Simulation summary

formula; symmetry; system; functional; remark; result
Co3C; Pnma; -3.6% uniaxial strain along [100], other dimensions held; LDA; -; "electronic density of states near the Fermi level (within about 0.4 eV) 1.028 states/eV per atom; spin polarisation near the Fermi level -50.40 %; largest atomic spin magnetic moment 1.034 μB"
orthorhombic NbTa2TiO8; Immm; at 2 GPa; PBEsol; -; electronic density of states near the Fermi level (within about 0.4 eV) 0.517 states/eV per atom
orthorhombic VTi2HfS8; Pmmm; -; r2SCAN; -; "electronic density of states near the Fermi level (within about 0.4 eV) 0.283 states/eV per atom; spin polarisation near the Fermi level 68.48 %; largest atomic spin magnetic moment 1.294 μB"
trigonal Sn6AgCuAu4; P3m1; +1.5% uniaxial strain along [0001]; revPBE; -; electronic density of states near the Fermi level (within about 0.4 eV) 0.338 states/eV per atom
monoclinic ordered GeS1.25Se0.75; Cm; -; PBEsol; doubtful; electronic density of states near the Fermi level (within about 0.4 eV) 0.246 states/eV per atom
trigonal ReNbS2Se2; P3m1; -; LDA; -; "electronic density of states near the Fermi level (within about 0.4 eV) 0.747 states/eV per atom; spin polarisation near the Fermi level 2.79 %; largest atomic spin magnetic moment 0.235 μB"
orthorhombic Co5Rh2Ru2Ta3; Pmm2; -; PBE; -; electronic density of states near the Fermi level (within about 0.4 eV) 1.014 states/eV per atom
hexagonal Y5Sb3; P6_3/mcm; -; PBEsol; -; electronic density of states near the Fermi level (within about 0.4 eV) 0.762 states/eV per atom
rhombohedral GaIn6N2As5; R3m; -; r2SCAN; -; electronic density of states near the Fermi level (within about 0.4 eV) 0.092 states/eV per atom
monoclinic ordered In0.5Ga0.5Te0.5Se0.5; P2/m; +1.6% uniaxial strain along [001]; PBE; -; "electronic density of states near the Fermi level (within about 0.4 eV) 0.388 states/eV per atom; energy relative to the unstrained structure 0.636 meV atom⁻¹; uniaxial stress (tension positive) 0.542 GPa"
Ta2VNb3C6; C2/m; -; rSCAN; -; electronic density of states near the Fermi level (within about 0.4 eV) 0.370 states/eV per atom
orthorhombic Mo2WNbS8; Pmm2; -; vdW-DF-C09; -; electronic density of states near the Fermi level (within about 0.4 eV) 0.243 states/eV per atom